amorphous In-Ga mixed oxide with a molar In-to-Ga ratio of 1:5, Ga atom (bonded to 4 O; 2.97 Å from the defect) at interstitial H (charge -1; as H on metal; nearest metals In at 1.7 Å, Ga at 2.3 Å, Ga at 2.7 Å, Ga at 2.9 Å and Ga at 3.0 Å)
functional: HSE06 on r2SCAN geometries
remark: such values missed their lab check; a learned potential made the glass; usually not the lowest form at this charge; includes a lasting rearrangement of the glass
quadrupole coupling C_Q of ⁷¹Ga: -24.3 MHz

amorphous In-Ga-Zn oxide (In:Ga:Zn = 2:3:1), Ga atom (neighbours O at 1.86, 1.90, 1.91 and 1.99 Å; H at 1.63 Å; nearest metal Ga at 3.00 Å; 1.63 Å from the defect) at an O vacancy with one H 2.9 Å away (charge -1; as H on metal; the missing O was bonded to 2 In and 2 Ga; the metals nearest to the vacant site are Zn at 0.9 Å, In at 2.2 Å, In at 2.4 Å, Ga at 2.6 Å and Zn at 3.4 Å)
functional: LAK on r2SCAN geometries
remark: such values missed their lab check; a learned potential made the glass; metals trap two of the electrons, and in HSE06 such forms are almost never as stable as charge +1
quadrupole coupling C_Q of ⁷¹Ga: 10.8 MHz
field-gradient asymmetry η: 0.86

amorphous Ga-Zn mixed oxide with a molar Ga-to-Zn ratio of 1:1, Ga atom (bonded to 4 O; 3.42 Å from the defect) at interstitial H (charge -1; as a hydroxyl; nearest metals Zn at 2.4 Å, Zn at 2.4 Å, Zn at 2.6 Å, Zn at 2.7 Å and Zn at 3.2 Å)
functional: DFT (r2SCAN)
remark: such values missed their lab check; a learned potential made the glass; metals trap two of the electrons; includes a lasting rearrangement of the glass
quadrupole coupling C_Q of ⁷¹Ga: 16.0 MHz
field-gradient asymmetry η: 0.81

amorphous Ga-Zn oxide (Ga:Zn = 5:1), Ga atom (bonded to 5 O; 3.58 Å from the defect) at an O vacancy (charge 0; the missing O was bonded to 3 Ga; nearest metals Ga at 1.5 Å, Ga at 1.6 Å, Ga at 2.1 Å, Ga at 3.6 Å and Ga at 3.7 Å)
functional: LAK on r2SCAN geometries
remark: such values missed their lab check; a learned potential made the glass
quadrupole coupling C_Q of ⁷¹Ga: -22.3 MHz

amorphous In-Ga mixed oxide with a molar In-to-Ga ratio of 1:2, Ga atom (bonded to 5 O; to 4 O without the defect; 3.36 Å from the defect) at an O vacancy with one H 3.6 Å away (charge -1; as H on metal; the missing O was bonded to 1 In and 2 Ga; the metals nearest to the vacant site are In at 1.5 Å, Ga at 1.7 Å, In at 2.5 Å, Ga at 3.0 Å and Ga at 3.3 Å)
functional: HSE06 on r2SCAN geometries
remark: such values missed their lab check; a learned potential made the glass; metals trap two of the electrons, and in HSE06 such forms are almost never as stable as charge +1
quadrupole coupling C_Q of ⁷¹Ga: -18.5 MHz

amorphous Ga2O3, Ga atom (bonded to 4 O; to 5 O without the defect; 2.07 Å from the defect) at an O vacancy holding one H (charge +1; as H on metal; the missing O was bonded to 3 Ga; nearest metals Ga at 1.9 Å, Ga at 2.1 Å, Ga at 2.1 Å, Ga at 3.0 Å and Ga at 3.2 Å)
functional: HSE06 on r2SCAN geometries
remark: such values missed their lab check; a learned potential made the glass
quadrupole coupling C_Q of ⁷¹Ga: -24.9 MHz

In-Ga-Zn oxide (amorphous, 1:3:6 metal atomic ratio), Ga atom (bonded to 4 O; 2.86 Å from the defect) at interstitial H (charge -1; as H on metal; nearest metals Zn at 1.7 Å, Zn at 1.7 Å, Ga at 2.9 Å, Zn at 3.1 Å and Ga at 3.4 Å)
functional: HSE06 on r2SCAN geometries
remark: such values missed their lab check; a learned potential made the glass; usually not the lowest form at this charge
quadrupole coupling C_Q of ⁷¹Ga: -27.8 MHz

amorphous In-Ga mixed oxide with a molar In-to-Ga ratio of 1:1, Ga atom (bonded to 4 O at 1.86 to 1.96 Å), defect-free, quenched sample 8
functional: HSE06 on r2SCAN geometries
remark: such values missed their lab check; a learned potential made the glass
quadrupole coupling C_Q of ⁷¹Ga: 20.0 MHz

amorphous InGaZnO4, Ga atom (bonded to 4 O; 3.07 Å from the defect) at an O vacancy with one H 2.3 Å away (charge +1; as H on metal; the missing O was bonded to 1 In, 1 Ga and 2 Zn; the metals nearest to the vacant site are Ga at 2.0 Å, Zn at 2.2 Å, Zn at 2.4 Å, In at 3.0 Å and Ga at 3.1 Å)
functional: DFT (r2SCAN)
remark: such values missed their lab check; a learned potential made the glass
quadrupole coupling C_Q of ⁷¹Ga: -14.5 MHz
field-gradient asymmetry η: 0.38

amorphous Ga-Zn mixed oxide with a molar Ga-to-Zn ratio of 1:2, Ga atom (bonded to 4 O at 1.77 to 1.91 Å), defect-free, quenched sample 5
functional: DFT (r2SCAN)
remark: such values missed their lab check; a learned potential made the glass
quadrupole coupling C_Q of ⁷¹Ga: -21.1 MHz
field-gradient asymmetry η: 0.85

amorphous Ga-Zn mixed oxide with a molar Ga-to-Zn ratio of 2:1, Ga atom (bonded to 4 O; 2.96 Å from the defect) at an O vacancy holding one H (charge -1; as H on metal; the missing O was bonded to 2 Ga and 1 Zn; nearest metals Zn at 1.8 Å, Ga at 1.8 Å, Ga at 2.4 Å, Ga at 3.0 Å and Ga at 3.2 Å)
functional: DFT (r2SCAN)
remark: such values missed their lab check; a learned potential made the glass; it may ionize in a larger cell; metals trap two of the electrons; the sign means little, as η is near 1
quadrupole coupling C_Q of ⁷¹Ga: -18.7 MHz
field-gradient asymmetry η: 0.90

In-Ga-Zn oxide (amorphous, 3:2:1 metal atomic ratio), Ga atom (bonded to 4 O; 2.95 Å from the defect) at an O vacancy (charge +2; the missing O was bonded to 1 In and 2 Ga; nearest metals Ga at 1.7 Å, In at 2.4 Å, Ga at 2.9 Å, Ga at 3.0 Å and In at 3.4 Å)
functional: HSE06 on r2SCAN geometries
remark: such values missed their lab check; a learned potential made the glass; includes a lasting rearrangement of the glass
quadrupole coupling C_Q of ⁷¹Ga: 20.1 MHz